First-principles data

[PBE] Os2CsO6 (I41/amd), H replacing O, 1/24 substitution (remark: doubtful: it includes the strain energy of another functional's geometry): substitution energy = 2.34 eV
[revTPSS] InPd5P (P4/mmm), Se replacing P, 1/4 substitution (remark: doubtful: it includes the strain energy of another functional's geometry): substitution energy = 1.58 eV
[PBEsol] NbTaO5 (Pm), Zr replacing Ta, 1/4 substitution (remark: doubtful): substitution energy = 0.75 eV
[MACE-MPA-0 (machine-learned potential)] zincblende ZnSe, Al replacing Zn, 1/16 substitution: substitution energy = 0.16 eV